amorphous 86.4TiO2·6.8Bi2O3·6.8Nb2O5 | r²SCAN (remark: a learned potential made the glass) | εs: 32.5
amorphous Hf0.62La0.38O1.272N0.359 | r²SCAN with HSE06's shift (remark: a learned potential made the glass) | calculated Tauc optical gap: 3.66 eV | index of refraction (n) for 633 nm light: 2.251
amorphous Ge7Sb39Te54 | r²SCAN with HSE06's shift (remark: a learned potential made the glass) | index of refraction (n) for 1550 nm light: 5.001
amorphous Ge24Te44S32 | r²SCAN (remark: a learned potential made the glass) | εs: 13.8
amorphous As20Se41Te39 | r²SCAN+rVV10 (remark: a learned potential made the glass) | density (d): 5.026 g/cc | E-modulus: 17.2 GPa | average CN: 2.31 | mean bond length ⟨d⟩: 2.579 Å | formation energy: 0.0481 eV atom⁻¹
amorphous 32.8Al2O3·29.1La2O3·26.7SiO2·11.3TiO2 | r²SCAN (remark: a learned potential made the glass) | calculated band gap (tail states included): 3.90 eV
amorphous Sb50Se45S5 | r²SCAN with HSE06's shift (remark: a learned potential made the glass) | index of refraction (n) for 1550 nm light: 3.839
amorphous 66.7Ta2O5·33.3BaO | r²SCAN+rVV10 (remark: a learned potential made the glass) | density (d): 7.183 g/cc | E-modulus: 76.5 GPa | mean cationic coordination number ⟨CN⟩: 6.23 | mean bond length ⟨d⟩: 2.194 Å | formation energy: -3.14 eV atom⁻¹
amorphous Si52La35Ti13 oxide | r²SCAN (remark: a learned potential made the glass) | εs: 12.8
amorphous 78.8SiO2·21.2La2O3 | r²SCAN+rVV10 (remark: a learned potential made the glass) | density (d): 3.983 g/cc | E-modulus: 73.7 GPa | mean cationic coordination number ⟨CN⟩: 5.07 | mean bond length ⟨d⟩: 2.056 Å | formation energy: -3.28 eV atom⁻¹
amorphous 89TiO2·11SiO2 | r²SCAN with HSE06's shift (remark: a learned potential made the glass) | calculated Tauc optical gap: 4.05 eV | index of refraction (n) for 633 nm light: 2.295
amorphous Si54B46 oxynitride with 38% N | r²SCAN (remark: a learned potential made the glass) | εs: 4.73
amorphous C95H5 (3.288 g/cm3) | r²SCAN+rVV10 (remark: a learned potential made the glass) | E-modulus: 868 GPa | average CN: 3.86 | mean bond length ⟨d⟩: 1.527 Å | formation energy: 0.561 eV atom⁻¹ | pressure: 16 GPa
amorphous 51.9Al2O3·33.3Y2O3·14.8SiO2 | a learned potential | mass per unit volume: 3.797 g/cc | number density of atoms: 78.49 atoms/nm³ | mean cationic coordination number: 5.109
amorphous 50Al2O3·27.8K2O·7.4B2O3·14.8SiO2 | r²SCAN+rVV10 (remark: a learned potential made the glass) | density (d): 2.395 g/cc | E-modulus: 51.4 GPa | mean cationic coordination number ⟨CN⟩: 4.76 | mean bond length ⟨d⟩: 2.192 Å | formation energy: -2.91 eV atom⁻¹
amorphous Si91Al9 oxynitride with 22% N | r²SCAN (remark: a learned potential made the glass) | εs: 5.00
amorphous SiO0.687N0.875 | r²SCAN+rVV10 (remark: a learned potential made the glass) | density (d): 2.869 g/cc | E-modulus: 189 GPa | mean cationic coordination number ⟨CN⟩: 4.00 | mean bond length ⟨d⟩: 1.701 Å | formation energy: -1.78 eV atom⁻¹
amorphous As5Se10S85 | r²SCAN+rVV10 (remark: a learned potential made the glass) | density (d): 2.318 g/cc | E-modulus: 9.69 GPa | average CN: 2.05 | mean bond length ⟨d⟩: 2.118 Å | formation energy: 0.0708 eV atom⁻¹
amorphous Mo37W13B40N10 | r²SCAN (remark: a learned potential made the glass) | density (d): 9.687 g/cc | mean bond length ⟨d⟩: 2.473 Å | formation energy: -0.0823 eV atom⁻¹
amorphous 58HfO2·36ZrO2·6SiO2 | r²SCAN with HSE06's shift (remark: a learned potential made the glass) | calculated Tauc optical gap: 5.29 eV | index of refraction (n) for 633 nm light: 2.099
amorphous 50Ta2O5·30Bi2O3·20Nb2O5 | r²SCAN+rVV10 (remark: a learned potential made the glass) | density (d): 7.348 g/cc | E-modulus: 71.8 GPa | mean cationic coordination number ⟨CN⟩: 5.78 | mean bond length ⟨d⟩: 2.081 Å | formation energy: -2.61 eV atom⁻¹
amorphous Ag18Ge20S62 | r²SCAN with HSE06's shift (remark: a learned potential made the glass; this method failed a lab check: Tauc gap, between like materials) | calculated Tauc optical gap: 1.86 eV
amorphous Ge30Te45Se25 | r²SCAN with HSE06's shift (remark: a learned potential made the glass) | index of refraction (n) for 1550 nm light: 3.563
amorphous Si16C26O10H48 (2.254 g/cm3) | r²SCAN with HSE06's shift (remark: a learned potential made the glass; this method failed a lab check: refractive index) | index of refraction (n) for 633 nm light: 1.957
amorphous 33.3Ta2O5·40PbO·26.7TiO2 | r²SCAN+rVV10 (remark: a learned potential made the glass) | density (d): 7.422 g/cc | E-modulus: 66.1 GPa | mean cationic coordination number ⟨CN⟩: 5.79 | mean bond length ⟨d⟩: 2.143 Å | formation energy: -2.76 eV atom⁻¹
amorphous Si5C84H11 (2.723 g/cm3) | r²SCAN+rVV10 (remark: a learned potential made the glass) | E-modulus: 407 GPa | average CN: 3.52 | mean bond length ⟨d⟩: 1.551 Å | formation energy: 0.522 eV atom⁻¹ | pressure: 7.2 GPa
amorphous Si38Y37B25 oxynitride with 30% N | r²SCAN (remark: a learned potential made the glass) | εs: 11.0
amorphous Si0.8Ca0.15Al0.05O0.376N0.966 | r²SCAN+rVV10 (remark: a learned potential made the glass) | density (d): 2.953 g/cc | E-modulus: 173 GPa | mean cationic coordination number ⟨CN⟩: 4.40 | mean bond length ⟨d⟩: 1.908 Å | formation energy: -1.67 eV atom⁻¹
amorphous Si62Al30Zn8 oxide | r²SCAN with HSE06's shift (remark: a learned potential made the glass) | calculated Tauc optical gap: 5.84 eV | index of refraction (n) for 633 nm light: 1.539
amorphous Si0.77B0.14Y0.09O0.809N0.717 | r²SCAN with HSE06's shift (remark: a learned potential made the glass) | calculated Tauc optical gap: 4.89 eV | index of refraction (n) for 633 nm light: 1.788
amorphous Ge5Si14Te45S36 | r²SCAN with HSE06's shift (remark: a learned potential made the glass; this method failed a lab check: Tauc gap, between like materials) | calculated Tauc optical gap: 1.00 eV
amorphous Si16C30O10H44 (2.336 g/cm3) | r²SCAN with HSE06's shift (remark: a learned potential made the glass; this method failed a lab check: refractive index) | index of refraction (n) for 633 nm light: 2.007